Computed values

With PBEsol, we obtain for a neutral Ni vacancy (VNi) (next to 2 Co and 10 Ni) in cubic CoNi<sub>7</sub> in No. 225 (32-atom cell) a mean outward shift of the defect site's first shell of neighbours of -0.028 Å and a largest shift of a host atom of 0.037 Å.
With r2SCAN, we obtain for a neutral Pt-on-Ti antisite defect (PtTi) (10-fold site) in rhombohedral Ti<sub>2</sub>PtNiSi<sub>2</sub> in No. 160 (24-atom cell) a mean outward shift of the defect site's first shell of neighbours of 0.016 Å and a largest shift of a host atom of 0.151 Å.
Calculations on a neutral Ni vacancy (VNi) (next to 5 Co, 1 Ir and 6 Ni) in monoclinic IrCo<sub>3</sub>Ni<sub>4</sub> in No. 12 (32-atom cell) with PBEsol yield a mean outward shift of the defect site's first shell of neighbours of -0.017 Å and a largest shift of a host atom of 0.038 Å.
With r2SCAN, we obtain for a neutral As-on-Bi antisite defect (AsBi) in monoclinic Rh<sub>2</sub>AsBi in No. 14 (32-atom cell) a mean outward shift of the defect site's first shell of neighbours of -0.114 Å and a largest shift of a host atom of 0.161 Å.
With r2SCAN, we obtain for a neutral La vacancy in CaLaSe2 in P4/mmm (32-atom cell) a mean outward shift of the defect site's first shell of neighbours of 0.002 Å and a largest shift of a host atom of 0.077 Å.
Calculations on a neutral Ni-on-Cu antisite defect (NiCu) in cubic ZrNiCu<sub>4</sub> in No. 216 (24-atom cell) with r2SCAN yield a mean outward shift of the defect site's first shell of neighbours of -0.002 Å and a largest shift of a host atom of 0.045 Å.
Calculations on a neutral Al-on-Ag antisite defect (Al<sub>Ag</sub>) in tetragonal VAgAl<sub>2</sub> in No. 123 (32-atom cell) with r2SCAN yield a mean outward shift of the defect site's first shell of neighbours of -0.019 Å and a largest shift of a host atom of 0.068 Å.
Calculations on a neutral Ga-on-Mg antisite defect (GaMg) (next to 1 Ga, 10 Mg and 1 Mn) in hexagonal Mg<sub>14</sub>MnGa in No. 187 (48-atom cell) with r2SCAN yield a mean outward shift of the defect site's first shell of neighbours of -0.045 Å and a largest shift of a host atom of 0.132 Å.
Calculations on a neutral Zn-on-Ga antisite in RhZn2Ga in P63/mmc (32-atom cell) with r2SCAN yield a mean outward shift of the defect site's first shell of neighbours of 0.039 Å and a largest shift of a host atom of 0.039 Å.
With r2SCAN, we obtain for a neutral Nb vacancy (VNb) (next to 3 Nb, 1 Se and 5 Te) in orthorhombic Nb<sub>4</sub>GaTe<sub>6</sub>Se<sub>2</sub> in No. 44 (26-atom cell) a mean outward shift of the defect site's first shell of neighbours of 0.009 Å and a largest shift of a host atom of 0.216 Å.
With r2SCAN, we obtain for a neutral Ni vacancy (Vac<sub>Ni</sub>) in rhombohedral Ta<sub>2</sub>V<sub>3</sub>Ni in No. 166 (24-atom cell) a mean outward shift of the defect site's first shell of neighbours of -0.110 Å and a largest shift of a host atom of 0.133 Å.
Calculations on a neutral Ag vacancy (VAg) in tetragonal ScPdAuAg in No. 119 (32-atom cell) with r2SCAN yield a mean outward shift of the defect site's first shell of neighbours of -0.044 Å and a largest shift of a host atom of 0.106 Å.
With r2SCAN, we obtain for a neutral Zr vacancy (VZr) (next to 11 Zr) in hexagonal YZr<sub>11</sub> in No. 191 (36-atom cell) a mean outward shift of the defect site's first shell of neighbours of -0.091 Å and a largest shift of a host atom of 0.361 Å.
Calculations on a neutral Ge vacancy (site 1 of 4) in Sn3Ge4Si5 in P1 (24-atom cell) with r2SCAN yield a mean outward shift of the defect site's first shell of neighbours of -0.594 Å and a largest shift of a host atom of 1.935 Å.
With r2SCAN, we obtain for a neutral Sc vacancy (VSc) in cubic ScZrRu<sub>2</sub> in No. 225 (32-atom cell) a mean outward shift of the defect site's first shell of neighbours of 0.014 Å and a largest shift of a host atom of 0.079 Å.
With PBEsol, we obtain for a neutral Sn vacancy (VSn) (13-fold site) in orthorhombic AgSn<sub>5</sub> in No. 69 (24-atom cell) a mean outward shift of the defect site's first shell of neighbours of -0.060 Å and a largest shift of a host atom of 0.270 Å.
Calculations on a neutral Ga vacancy (VGa) (4-fold site) in hexagonal Sr<sub>5</sub>InGa<sub>5</sub> in No. 187 (33-atom cell) with r2SCAN yield a mean outward shift of the defect site's first shell of neighbours of -0.086 Å and a largest shift of a host atom of 0.211 Å.
With PBEsol, we obtain for a neutral La vacancy (VLa) in hexagonal LaNi<sub>4</sub>Au in No. 187 (36-atom cell) a mean outward shift of the defect site's first shell of neighbours of -0.011 Å and a largest shift of a host atom of 0.393 Å.
With r²SCAN+D3(BJ), we obtain for a neutral Se vacancy (VSe) (6-fold site) in rhombohedral Sb<sub>3</sub>Se<sub>4</sub> in No. 166 (49-atom cell) a mean outward shift of the defect site's first shell of neighbours of -0.495 Å and a largest shift of a host atom of 2.577 Å.
With HSE06, we obtain for a neutral C-on-Ge antisite defect (CGe) (site 3 of 3) in monoclinic Si<sub>7</sub>C<sub>2</sub>Ge<sub>5</sub> in No. 5 (56-atom cell) a mean outward shift of the defect site's first shell of neighbours of -0.353 Å and a largest shift of a host atom of 0.356 Å.
Calculations on a neutral Ca vacancy (next to 6 Ca, 2 Sn and 6 Zn) in Ca6Zn5Sn in Immm (24-atom cell) with r2SCAN yield a mean outward shift of the defect site's first shell of neighbours of -0.384 Å and a largest shift of a host atom of 1.355 Å.
Calculations on a neutral Sn-on-Rh antisite defect (SnRh) (10-fold site) in hexagonal HfRhSn in No. 190 (36-atom cell) with r2SCAN yield a mean outward shift of the defect site's first shell of neighbours of 0.115 Å and a largest shift of a host atom of 0.243 Å.
Calculations on a neutral As-on-Ga antisite (next to 4 Sb) in Ga2Al5As2Sb5 in R3m (42-atom cell) with r2SCAN yield a mean outward shift of the defect site's first shell of neighbours of 0.128 Å and a largest shift of a host atom of 0.225 Å.
With r2SCAN, we obtain for a neutral Ca vacancy (VCa) in hexagonal CaHg<sub>2</sub> in No. 191 (36-atom cell) a mean outward shift of the defect site's first shell of neighbours of -0.045 Å and a largest shift of a host atom of 0.121 Å.